First-principles data

With optB88-vdW//rev-vdW-DF2, we obtain for the reaction BHF* → BF* + H* on Ir(100) (remark: not checked against measurements) a reaction energy (each species adsorbed separately) of -1.57 eV. With r²SCAN+rVV10//rev-vdW-DF2, we obtain for the reaction NiCl2* + SiCl3* → NiCl* + SiCl4* on Ni/Si-terminated NiSi(010) (axes b < a < c) (remark: this method puts whole depositions too far uphill) a reaction energy (each species adsorbed separately) of 0.83 eV. Calculations on the reaction [CH3][N]1[SiH]2[N]([CH3])[C]12[CH3]* → cyclo[C(CH3)N(CH3)SiHN(CH3)]* on Ni(111) with RPBE//rev-vdW-DF2 (remark: not checked against measurements) yield a reaction energy (each species adsorbed separately) of 1.39 eV. Calculations on the reaction Ga-O + CH3OH → Ga-OCH3 + H-O of one molecule with one Ga-O bond in amorphous InGaZnO4 (at one 1.84 Å bond picked for a low product, with the attacked Ga bonded to 4 O, and the leaving O to 2 Ga and 1 Zn at angles of 111° and 123° to the bond) with r²SCAN on r²SCAN+rVV10 geometries (remark: the same calculation in r2SCAN+rVV10 missed its lab check on reaction energies; a learned potential made the glass; other bonds change too; the search is unsure in glasses with a metal) yield a reaction energy (from the free gas and the empty glass, negative if favourable) of 0.49 eV. With RPBE//rev-vdW-DF2, we obtain for the CH3Cl* → CH3* + Cl* step on the (001) face of Al/Cu-terminated η2-CuAl, indexed with b < c < a (remark: not checked against measurements) a reaction energy (each species adsorbed separately) of -2.19 eV. With r²SCAN+rVV10, we obtain for the reaction As-Se + H2 → As-H + H-Se of one molecule with one As-Se bond in amorphous-phase As2Se3 (site selected for a low-lying product state, As–Se distance 2.52 Å, first shell of 3 Se for the attacked As and 2 As for the leaving Se, As–Se–As = 87°) (remark: this method missed its lab check on reaction energies; a learned potential made the glass) a reaction energy (from the free gas and the empty glass, negative if favourable) of 0.13 eV. Calculations on the reaction O-AlMe(OiPr)* + NH3 → O-AlMe(NH2)* + iPrOH (co-reactant's ligand exchange; following O-H* + AlMe2(OiPr) → O-AlMe(OiPr)* + CH4; the grafted Al is bonded to one O and one OH of the surface) on α-cristobalite SiO2(101) with a single-silanol density of 4.9 nm⁻² (simulation cell of area 1.63 nm²) with rev-vdW-DF2//r²SCAN+rVV10 (remark: not checked against measurements) yield a reaction energy (from the separated reactants to the separated products, at the best site found) of 0.77 eV and a reaction energy (from the separated reactants to the adsorbed products, before desorption) of -0.17 eV. With PBE0-D3(BJ) on r²SCAN+rVV10 geometries, we obtain for the reaction Si-Si + HCl → Si-Cl + H-Si of one molecule with one Si-Si bond in Si52N56H16 supercell representing Si-rich amorphous SiN:H with 13 at% H (one bond of length 2.6 Å picked for a low product, attacked Si linked to 2 N and 2 Si, leaving Si linked to 1 N and 3 Si making 109°, 112° and 126° with the bond) (remark: the same calculation in r2SCAN+rVV10 missed its lab check on reaction energies; the glass is a bond-switching model; the molecule splits at another bond first) a reaction energy (from the free gas and the empty glass, negative if favourable) of -1.13 eV. Calculations on the etch step (*O)2Si(OH)2 + H2O(g) + H2O(g) → (*O)Si(OH)3 + *OH + H2O(g) (H2O breaking the Si-O back bond, with a second H2O as the proton's relay; once the site has reacted with 1 H2O) on a-Si2N2O (1.7 NH2 nm⁻², 3.4 OH nm⁻², 3.4 NH nm⁻²) (initial coordination shell of the reacting Si: 4 O at 1.61, 1.62, 1.64 and 1.65 Å, scissile bond 1.65 Å, supercell area 1.18 nm²) with r²SCAN+rVV10 (remark: not checked against measurements; its edge-sharing tetrahedra may be unusually reactive; one patch of a glass that a learned potential made; one site of one small amorphous model; the reference surface relaxed to a lower form; the surface is metastable, as it has a lower form) yield a reaction energy (from the separated reactants to the separated products) of -0.85 eV and a reaction energy (from the separated reactants to the adsorbed products, before desorption) of -1.32 eV. With rev-vdW-DF2, we obtain for the reaction Al(acac)* → Al* + acac* on Al-terminated NiAl(100) (acac: acetylacetonate) (remark: this method puts whole depositions too far uphill) a reaction energy (each species adsorbed separately) of -0.66 eV. Calculations on the reaction Al-N + CH3OH → Al-OCH3 + H-N of one molecule with one Al-N bond in amorphous-phase AlN (minimum encountered when sampling such bonds) with r²SCAN on r²SCAN+rVV10 geometries (remark: the same calculation in r2SCAN+rVV10 missed its lab check on reaction energies; a learned potential made the glass; the search is unsure in glasses with a metal) yield a reaction energy (from the free gas and the empty glass, negative if favourable) of 1.51 eV. With rev-vdW-DF2//r²SCAN+rVV10, we obtain for the reaction TiCl4 → TiCl3* + Cl* (dissociative adsorption) on bare TiN(100) (1.16 nm² cell) (remark: not checked against measurements; a structure isn't fully relaxed) a reaction energy (from the separated reactants to the product) of -2.78 eV. With rev-vdW-DF2, we obtain for HCOOH* → HCOO* + H* on Rh(111) at a MeCp precoverage of 1.9 nm⁻² (A = 1.57 nm²) (remark: not checked against measurements) a reaction energy (each species adsorbed separately) of -0.81 eV. With RPBE//rev-vdW-DF2, we obtain for the reaction Hf(NH3)Cp2Cl2* → HfCp2Cl2* + NH3* on Hf/N-terminated HfN(100) (remark: this method puts whole depositions too far uphill) a reaction energy (each species adsorbed separately) of -1.35 eV. Calculations on the reaction Ti(NMe2)3* → Ti(NMe2)2* + NMe2* (further dissociation; following Ti(NMe2)4 → Ti(NMe2)3* + NMe2*; the grafted Ti is bonded to three Ta of the surface) on adsorbate-free Ta(110) (surface supercell of 1.23 nm²) with rev-vdW-DF2//r²SCAN+rVV10 (remark: not checked against measurements; a structure isn't fully relaxed; its electronic state is in doubt; the starting surface has a lower form) yield a reaction energy of 0.65 eV. Calculations on the etch step (*Ge)2GeBr2 + Br(g) → (*Ge)GeBr3 + *Ge• (Br• breaking the Ge-Ge back bond; once the site has reacted with 1 HBr) on Ge(100)-(2×1), with one H on each dimer atom (1.28 nm² cell) with RPBE//r²SCAN+rVV10 (remark: not checked against measurements; the path was followed in a higher electronic state; without the halogen atom's spin-orbit coupling) yield a reaction energy (from the separated reactants to the product) of -1.07 eV. With RPBE//r²SCAN+rVV10, we obtain for the etch step (*Si)2SiBr2 → the surface without it + SiBr2(g) (SiBr2 leaving; once the site has reacted with 1 HBr) on (111) surface of silicon with every outermost atom terminated by a single hydrogen atom (in-plane cell area of 1.15 nm²) (remark: r2SCAN+rVV10 missed its lab check on desorption) a reaction energy (to the separated products) of 1.58 eV and a desorption energy of the gaseous product of -0.11 eV. With rev-vdW-DF2, we obtain for the surface reaction CH3CH2OH_ads → CH3CHOH_ads + H_ads on Mo(110) with 10.7 × 10¹⁴ cm⁻² of preadsorbed CO (A = 1.12 nm²) (remark: not checked against measurements; includes a transfer of charge that depends on the cell, and is probably overstated) a reaction energy (each species adsorbed separately) of 0.04 eV. Calculations on the ligand transfer Cl* + Zn(CH3)2 → CH3* + ZnCl(CH3), which hands CH3 to a top Cu atom (originally bonded to 3 Cl) on CuCl(110) slab (cell area 1.60 nm²) with r²SCAN+rVV10 (remark: not checked against measurements; the product has a lower form; the whole slab distorted, so it may not be the real surface) yield a reaction energy (from the separated reactants to the separated products) of 0.86 eV and a desorption energy of the gaseous product of 1.39 eV. Calculations on SiH4* → SiH3* + H* on Ru/Si-terminated CsCl-type RuSi(110) with 8.2 Cl/nm² preadsorbed (A = 0.97 nm²) with rev-vdW-DF2 (remark: not checked against measurements; the surface itself rearranges; the layer rearranges into a lower form than its reference; the layer has a lower arrangement that the search missed; the search may have missed a lower arrangement of the layer) yield a reaction energy (each species adsorbed separately) of 0.11 eV. With RPBE//rev-vdW-DF2, we obtain for the migration of CH3C(O)CC(CH3)O from adsorbed Co(CH3C(O)CC(CH3)O)(acac) onto the Co/Si-terminated CoSi2(110) surface to leave adsorbed Co(acac) (acac: acetylacetonate) (remark: this method puts whole depositions too far uphill; the surface itself rearranges) a reaction energy (each species adsorbed separately) of -1.68 eV. Calculations on the etch step PF3(g) → F (on 1 Ga) + PF2 (on 1 Ga and 1 N), with the surface's Ga-N formed, and Ga-N parted (PF3 breaking its P-F bond) on bare (10-10) surface of GaN (in-plane cell area of 0.99 nm²) with rev-vdW-DF2//r²SCAN+rVV10 (remark: not checked against measurements) yield a reaction energy (from the separated reactants to the product) of -1.75 eV. With RPBE//rev-vdW-DF2, we obtain for the reaction Ti(CH3CH(CH3)O)2* → Ti(CH3CH(CH2)O)(CH3CH(CH3)O)* + H* on Si/Ti-terminated C54-TiSi2(131) (axes a < b < c) (remark: this method puts whole depositions too far uphill) a reaction energy (each species adsorbed separately) of 0.54 eV. With r²SCAN+rVV10//rev-vdW-DF2, we obtain for the reaction Zr(CH3)* → Zr* + CH3* on Al-terminated D023-ZrAl3(110) (remark: this method puts whole depositions too far uphill) a reaction energy (each species adsorbed separately) of 0.41 eV. With r²SCAN on r²SCAN+rVV10 geometries, we obtain for the reaction P-O + HBr → P-Br + H-O of one molecule with one P-O bond in BPSG with an atomic ratio B:P:Si = 3:2:14 (modeled as Si28B6P4O75) (one 1.56 Å bond chosen for a low-energy saddle point, first coordination shell 4 O around the attacked P and 1 B + 1 P around the leaving O, whose bond angle is 110°) (remark: the same calculation in r2SCAN+rVV10 missed its lab check on reaction energies; the glass is a bond-switching model; other bonds change too; includes a lasting rearrangement of the glass) a reaction energy (from the free gas and the empty glass, negative if favourable) of 0.85 eV. Calculations on the reaction CH3OH* → CH3* + OH* on Ru(0001) precovered with 1.3 dmpd per nm² (1.59 nm² cell, dmpd: 2,4-dimethylpentadienyl) with RPBE//rev-vdW-DF2 (remark: not checked against measurements) yield a reaction energy (each species adsorbed separately) of -0.46 eV. With r²SCAN on r²SCAN+rVV10 geometries, we obtain for the reaction Y-O + NH3 → Y-NH2 + H-O of one molecule with one Y-O bond in amorphous-phase Y2Si2O7 (minimum encountered when sampling such bonds) (remark: the same calculation in r2SCAN+rVV10 missed its lab check on reaction energies; a learned potential made the glass; the search is unsure in glasses with a metal; the attacked bond doesn't fully break) a reaction energy (from the free gas and the empty glass, negative if favourable) of -0.30 eV. With optB88-vdW//rev-vdW-DF2, we obtain for the bond scission of adsorbed COOH that gives CO* and OH* on the Al-terminated (10-11) surface of Ni2Al3 (remark: not checked against measurements) a reaction energy (each species adsorbed separately) of -1.09 eV. With optB88-vdW//rev-vdW-DF2, we obtain for the reaction SiH3SiHSiH3* → SiH3SiH* + SiH3* on Si/Ti-terminated Ti5Si3(0001) (remark: not checked against measurements; the program warned about an electronic state) a reaction energy (each species adsorbed separately) of -1.11 eV. With r²SCAN+rVV10//rev-vdW-DF2, we obtain for the reaction SiHBr2* → SiBr2* + H* on Si-terminated hexagonal MoSi2(10-11) (remark: not checked against measurements; the surface itself rearranges; a bond is so stretched that an adsorbate may be little more than its pieces) a reaction energy (each species adsorbed separately) of -0.46 eV. Calculations on the reaction ZrBr* + H* → Zr* + HBr* on Si-terminated ZrSi2(021) (axes c < a < b) with RPBE//rev-vdW-DF2 (remark: this method puts whole depositions too far uphill) yield a reaction energy (each species adsorbed separately) of 2.71 eV. With rev-vdW-DF2, we obtain for cyclo[C(O)CH2CH2CHCHCH2CH2CH]* + * → cyclo[C(O)CH2CH2CCHCH2CH2CH]* + H* over Pt(111) (remark: not checked against measurements) a reaction energy (each species adsorbed separately) of -0.03 eV.